Simulation summary

Task: estimate the TASK result for interstitial O atom in the vicinity of the a-HfO2/a-InGaZn4O7 interface (in InGaZn4O7 (amorphous), d = 5.1 Å from interface 2, bonded neighbours 2 Ga + 2 Zn and 2 Ga + 2 Zn in charge states 0 and -2, respectively) (remark: one site in one model; shallow levels aren't counted; the defect moves or rebonds away from this site).
Answer: stable charge state q at EF = EV (amorphous InGaZn4O7) 0.00 e and defect charge state with the Fermi level at the conduction band edge of amorphous InGaZn4O7 -2 e

Q: What does TASK give for Sn on Zn's site near the interface of amorphous Al2O3 on amorphous InGaZn4O7 (0.3 Å into the amorphous Al2O3 from interface 2, at a site bonded to 3 O) (remark: one site in one model; shallow levels aren't counted)?
A: The stable charge state q at EF = EV (amorphous InGaZn4O7) is 2 e and the defect charge state with the Fermi level at the conduction band edge of amorphous InGaZn4O7 is 0.00 e.